First-principles data

LiCo2SbSe4 [I-42m], -0.5% equibiaxial strain in (001) by r2SCAN -> density of states within about 0.2 eV of the Fermi level 0.816 states/eV per atom, energy relative to the unstrained cell 0.157 meV/atom, mean in-plane stress, positive in tension -0.237 GPa